DFT results

| Compound | Symmetry | Case | Method | Formation energy [eV per atom] |
|---|---|---|---|---|
| Ti-Rh-Al compound TiRhAl | Pnma, #62 | NM calculation | r2SCAN | -0.8 |